{"formula": "monoclinic ClLiO3", "sg": "P21/m, #11", "experiment": "ClLiO3 (phase not stated): formation enthalpy = -87.36 kcal/mol", "xc": "PBEsol+D3", "remark": "doubtful: it relaxed to a cell whose proportions differ from the given one's by over 8%", "formation energy [eV per atom]": -0.89}
{"formula": "tetragonal Cu2FN", "sg": "P-4m2, #115", "case": "+3.6% strain along the [110] axis, no transverse cell relaxation", "xc": "LDA", "D(E) averaged from about 0.2 eV below to about 0.2 eV above E_F [states/eV per atom]": 0.343, "Fermi-surface average of v_F [10⁵ m/s]": 3.418}